Simulation summary

At the PBEsol+DMFT level, Ti6CoSb2 [P-62m] shows a largest lasting magnetic moment of any d shell in the paramagnetic regime of 0.186 μB and a largest unscreened (instantaneous) d-shell local moment of 1.691 μB.
According to HSE12, a (010) slab of Ag₂Cr₂SiS₆ [No. 12] (film thickness 10.2 Å) (remark: not the ground state) has an ionization potential of 6.1 eV.
At the PBEsol level, YPt₂Al [No. 166] shows a mean atomic volume of 19 Å^3/atom.
At the SOGGA11 level, Au₄CuInSn₆ [No. 146] shows a density of states N(E) averaged over approximately E_F ± 0.4 eV of 0.393 states/eV per atom.
At the HSEsol level, MoWVSnS8 [Cm] (remark: doubtful: it includes the strain energy of another functional's geometry) shows an E_mix (ref. W₂VSnS₈ and Mo₂VSnS₈, both Imm2) of -1.577 meV per atom.
According to r²SCAN, a tantalum atom occupying a zirconium lattice site (Ta_Zr) in Hf₃Zr₃VBi₂ [No. 157] (1 of 9 replaced) (remark: doubtful: the cells may differ in a second way, such as a distortion that only some of them made, so their differences needn't come from the stated change) has a density of states N(E) averaged over approximately E_F ± 0.4 eV of 0.728 states/eV per atom.
At the MS0 level, Sc2NiIn [P4/mmm] (remark: doubtful: it includes the strain energy of another functional's geometry) shows a formation enthalpy of -0.5 eV atom⁻¹.
According to MS-B86bl, a neutral Y-on-Hf antisite in YHfSb [P4/nmm] (24-atom cell) has a density of states N(E) averaged over approximately E_F ± 0.4 eV of 0.759 states/eV per atom.
According to HSE06, an osmium atom occupying an iron lattice site (OsFe) (site 1 of 5) in Fe₁₁Si [No. 12] (1 of 33 replaced) (remark: doubtful: it includes the strain energy of another functional's geometry) has an energy of substitution of 0.1 eV.
At the PBEsol level, neutral antisite niobium on the aluminum sublattice (NbAl) (site 2 of 4) in Hf₃NbAl₈ [No. 160] (48-atom supercell, elemental reference states) shows an E_f of 0.6 eV.
At the r2SCAN-L level, Sr₃Cr₂O₈ [No. 166] (remark: doubtful: differences from other cells or methods may come from unequal k-meshes, smearings or other settings) shows a largest single-site spin moment (m_max) of 0.905 μB.
According to optB88-vdW, Ag2TeS2Se [Cmc21] has an electron band mass of 1.17 m₀.
According to r²SCAN, a (001) slab of Pt₆Ni₅Zn [No. 71] (film thickness 5.7 Å) (remark: doubtful) has a magnetization M of 0.6 μB/atom.
At the r²SCAN level, a (100) slab of Ra₂TeF₂ [No. 139] (film thickness 4.4 Å) shows a γ_surf of 0.5 J/m².
According to PBEsol, a calcium atom occupying a magnesium lattice site (CaMg) in chalcopyrite MgSiAs₂ (1 of 16 replaced) has an energy of substitution of -0.4 eV.
At the PBEsol level, PdBiAs [No. 198] shows a mean atomic volume of 21 Å^3/atom.
At the PBEsol level, Fe₈Ga [No. 139] shows a magnetization M of 1.8 μB/atom.
According to PBEsol, Li substituting for Mo in 2H-MoTe2 [P63/mmc] (1 in 8) (remark: doubtful: it includes the strain energy of another functional's geometry) has an energy of substitution of 1.7 eV.
At the r2SCAN+rVV10 level, Sr3Au9Ag2 [C2/m] shows a density of states N(E) averaged over approximately E_F ± 0.4 eV of 0.264 states/eV per atom.
According to PBEsol, a slab model of the (100) surface of LaTi₂Ga₄ (approximately 14 Å thick, indexed in the unit cell of the ordered structure) has a work function Φ of 4.4 eV.
According to r2SCAN+D3(BJ), Ba₆O₅F [No. 12] has a mean atomic volume of 21 Å^3/atom.
At the PBEsol level, the (100) surface of SrScIn [P4/nmm] (9.8 Å film) (remark: doubtful) shows a work function Φ of 3.1 eV.
According to SevenNet-0 (machine-learned potential), the (110) surface of Ga2V2O7 [C2/m] (9.7 Å film) has a γ_surf of 0.3 J/m².
At the r²SCAN level, Y₃Sc₂AlN₆ [No. 12] shows a mean atomic volume of 13 Å^3/atom.